Calculated properties

PBEsol predicts that the (001) surface of Ti2TaNbC4 (I-4m2) has an E_surf of 1.8 J m⁻².
r2SCAN predicts that Y4Cu33(10-12) (P-3m1) has an E_surf of 1.6 J m⁻².